DFT results

## NaAg₃Li₂Sb₂ [P3m1, trigonal]
GGA-PBEsol results
average DOS within approximately ±0.4 eV of the Fermi level: 0.125 states/eV per atom
Γ-point frequency of the computational cell's topmost phonon branch: 354.1 cm^-1

## BeMgSe₂ [C2, monoclinic]
GGA-PBEsol results
direction-averaged optical dielectric constant: 5.521
zero-frequency electronic refractive index (directional average): 2.350

## Ta₂SiC [Immm, orthorhombic]
r²SCAN results
calculated bandgap energy: 0.00 eV

## ScNbV₄ [F4̄3m, cubic]
r²SCAN results
calculated bandgap energy: 0.00 eV